First-principles data

We ran r2SCAN+U on Mo3O14P2 (space group C2) and found that its volume is 14.5 Å³/atom.

When B2CrRe3 (space group Fmm2) is calculated with r2SCAN, the bulk modulus is 349 GPa.

We ran r2SCAN on CuHg4Ni (space group P4/mmm) and found that its bulk modulus is 80 GPa.

We ran r2SCAN+U on Ac2FeNiO6 (space group I4/m) and found that its largest atomic moment is 3.73 μB, its magnetisation is 0.57 T, its size of the spin polarisation at Fermi level is 100 % and its lead of parallel spins over the best other order is 33 meV per magnetic atom.

When FeGeO6Ra2 (space group Pmc21) is calculated with r2SCAN+U, the density is 6.78 g/cm³ and the energy above competing phases is 85 meV/atom.

When CaMgZn (space group Pnma) is calculated with PBE, the formation energy is -0.21 eV/atom.

We ran r2SCAN on AuCeGe (space group P63mc) and found that its magnetic moment is 0.00 μB/atom.

We ran r2SCAN on LuPd2Si2 (space group I4/mmm) and found that its density is 8.93 g/cm³, its energy above competing phases is -65 meV/atom, its cohesive energy is 5.28 eV/atom and its states at Fermi level is 0.42 per eV per atom.

When LiYS2 (space group C2/m) is calculated with HSE06, the calculated band gap is 2.29 eV.

When K2O10W3 (space group I4/mmm) is calculated with r2SCAN, the density is 6.87 g/cm³, the energy above competing phases is 98 meV/atom and the cohesive energy is 5.88 eV/atom.

When cubic antiperovskite AuCa3N is calculated with r2SCAN, the formation energy is -0.84 eV/atom.

When C2CdN2 (space group P-3m1) is calculated with r2SCAN, the formation energy is 0.67 eV/atom. In experiments on C2CdN2 (Pn-3m), the formation enthalpy is 39 kcal/mol (298 K).